1. WMnPd4 intermetallic (P4/mmm, #123): WC (remark: not the ground state) net magnetic moment 0.75 μB/atom
2. Fe5SnAl4 (P4/mmm), on the lattice of Fe5GaAl4: GGA-PBEsol net magnetic moment 0.24 μB/atom
3. PrCO (C2/m, #12), at the lattice parameters of LaCO: GGA-PBEsol net magnetic moment 0.67 μB/atom
4. Fe6Si (R-3m), spins ferromagnetic: PBEsol+SOC net magnetic moment 1.81 μB/atom